Calculated properties

Task: estimate the HSEsol result for Sc3CdGa2 (P4/mmm, No. 123).
Answer: average DOS within approximately ±0.2 eV of the Fermi level 0.367 states/eV per atom

Q: What does MACE-MPA-0+D3(BJ) (machine-learned potential) give for Sr2ScAgO4 (P4/mmm, No. 123)?
A: The bulk modulus B0 is 92 GPa.

Task: estimate the r²SCAN+SOC result for HfTiWSn (P4mm).
Answer: enthalpy of formation -0.20 eV per atom

Q: What does PBEsol on HSE06 bands + SOC give for ScGaAlN3 (I4mm, No. 107)?
A: The spherically averaged electron mobility μn (300 K) is 210.2 cm²/Vs, the electron mobility perpendicular to the c axis at 300 K is 314.5 cm²/Vs, the c-axis electron mobility at 300 K is 1.547 cm²/Vs, the one-third of the trace of the hole mobility tensor at 300 K is 159.2 cm²/Vs, the 300 K ab-plane hole mobility μh is 198.3 cm²/Vs and the hole drift mobility μp (∥ c, T = 300 K) is 80.96 cm²/Vs.